Computed values

r2SCAN+rVV10 predicts that the band of the Si-O stretch of OH bonded to Si (mixed with the antisymmetric Mo-O stretch of O bonded to Mo and Si; Si-O stretch of O bonded to Mo and Si; the lower in wavenumber of 2 such; one mode per cell) at the reacting site after the step O-H* + O-MoCl4* → (O)2MoCl3* + HCl (earlier: MoCl5 binds at O-H and loses Cl as HCl) on amorphous SiO2 with 4.1 OH per nm² (1.5 nm² cell) (remark: not checked against measurements; one small patch, and a learned potential made the glass; the product may have lower forms) has an infrared intensity per cell for polarization perpendicular to the surface of 1.1 km/mol.
PBEsol predicts that the band of the antisymmetric deformation of GeH3 bonded to Si (2 modes per cell) at the reacting site after the step GeH4(g) → GeH3* + H* (at the two atoms of one dimer (bare Si and bare Si)) on bare Si(001)-2×1 (2.4 nm² per periodic cell) (remark: not checked against measurements; the product may have lower forms) has an infrared intensity per cell for polarization perpendicular to the surface of 1.4 km/mol.